DFT results

Pr3UN4 in P2/c
functional: r²SCAN+rVV10
shear modulus: 95 GPa
Young's modulus: 237 GPa

Ag4Cu8WP3S16 in Cm
functional: r2SCAN
volume: 18.8 Å³ per atom

TiNb2N in P4/nmm
functional: r²SCAN, harmonic
lowest optical phonon at Γ (negative if imaginary) by r2SCAN: 82 cm⁻¹
highest phonon at Γ without the LO shift by r2SCAN: 615 cm⁻¹
lowest phonon among the waves that double the cell (negative if imaginary) by r2SCAN: 31 cm⁻¹
most imaginary phonon (negative, or 0 if there is none) by r2SCAN: -25 cm⁻¹
top of the phonon spectrum by r2SCAN: 615 cm⁻¹

LiPbI3 in R-3
functional: r2SCAN
bulk modulus: 18 GPa

Cs12ScIr3F28 in Immm
functional: r2SCAN
density: 4.98 g/cm³
energy above competing phases: -8 meV/atom
cohesive energy: 4.05 eV/atom
states at Fermi level: 0.35 per eV per atom

Nb5In2 in I4/mmm
functional: r²SCAN+rVV10
bulk modulus: 150 GPa

Ag2Ga2SeS3 in C2, Zn(Ga)
functional: the study of a defect in DD-RSH-CAM (with r²SCAN's lattice and size correction)
defect's donor level by DD-RSH-CAM, below the conduction-band bottom: 2.18 eV
defect's acceptor level by DD-RSH-CAM, above the valence-band top: 0.47 eV
defect's deepest level by DD-RSH-CAM, from the nearer band edge: 0.47 eV

Ag16Ge7RuO24 in P1
functional: r2SCAN
shear modulus: 15 GPa
Young's modulus: 42 GPa